DFT-LDA predicts that Pb1 S2 Ta1 (space group No. 194) (remark: doubtful) has a density of states N(E) averaged over approximately E<sub>F</sub> ± 0.4 eV of 0.322 states/eV per atom. DFT-LDA predicts that S substituting for B (4-fold site) in CrB4 (space group Pnnm) (12.5% S) has a density of states N(E) averaged over approximately E<sub>F</sub> ± 0.4 eV of 0.321 states/eV per atom. r2SCAN+rVV10 gives a neutral argon interstitial defect (Ar<sub>i</sub>) in Cu2 Th1 (space group No. 191) (cell size N<sub>atoms</sub> = 36) a density of states N(E) averaged over approximately E<sub>F</sub> ± 0.4 eV of 0.648 states/eV per atom. DFT-LDA gives Ti3W3C5 (space group Cm) a density of states N(E) averaged over approximately E<sub>F</sub> ± 0.4 eV of 0.353 states/eV per atom.